DFT results

monoclinic HfO₂, complex formed by a vacancy on the O sublattice and substitutional La on the Hf site, global-minimum configuration found for each charge state / DD-r2SCAN (remark: not checked against measurements) / lowest eigenvalue of the elastic dipole tensor in charge state -1, with the Fermi level at the VBM (positive for lattice expansion) 5.6 eV / intermediate principal value of the elastic dipole tensor (positive = expansive) for charge state -1, Fermi level at the VBM 15.0 eV / largest principal value of the elastic dipole tensor in charge state -1 with the Fermi level at the VBM (positive for lattice expansion) 22.1 eV